Calculations on MgHg6Te7 [No. 160] with r2SCAN meta-GGA yield an energy of formation of -0.32 eV per atom.
Calculations on Rh2Ni [No. 71] with vdW-DF-cx yield an energy of formation of 0.04 eV per atom.
With MACE-MPA-0 (machine-learned potential), we obtain for Ti2Ta [No. 63] an energy of formation of 0.07 eV per atom.
With optB86b-vdW, we obtain for Li4Hf2ZnIn5 [No. 139] (remark: doubtful: it includes the strain energy of another functional's geometry) an energy of formation of -0.23 eV per atom.
With vdW-DF2, we obtain for PbZn3O4 [No. 115] an energy of formation of -1.52 eV per atom.
With DFT-LDA, we obtain for cubic antiperovskite Sr3GeO an energy of formation of -1.62 eV per atom.
Calculations on Lu3Y2GaN6 [No. 187] with DFT-LDA (remark: doubtful: it includes the strain energy of another functional's geometry) yield an energy of formation of -1.64 eV per atom.
With r2SCAN+rVV10, we obtain for MgZn3S2Te2 [No. 160] (remark: doubtful: it includes the strain energy of another functional's geometry) an energy of formation of -0.78 eV per atom.
Calculations on SrMg2As2 [No. 139] with HSE06 hybrid DFT yield an energy of formation of -0.98 eV per atom.
With PET-OMAD-S+D3(BJ) (machine-learned potential), we obtain for TlMgAlI2Br4 [No. 5] an energy of formation of -1.27 eV per atom.
Calculations on Li2InAlSe2S2 [No. 5] with r2SCAN+rVV10 yield an energy of formation of -1.24 eV per atom.
Calculations on ScHfTi4 [P-6] with RPA@r2SCAN yield an energy of formation of 0.04 eV per atom.
Calculations on Mg2Y2Cu2As3P [No. 8] with DFT (PBEsol) yield an energy of formation of -0.85 eV per atom.
With r2SCAN+D3(BJ)-ATM, we obtain for Mg4HgZnO6 [C2/m] an energy of formation of -2.24 eV per atom.
With DFT (PBEsol), we obtain for Ta2As [No. 189] an energy of formation of -0.34 eV per atom.
With DFT (PBEsol), we obtain for AgBS2 [No. 122] an energy of formation of -0.30 eV per atom.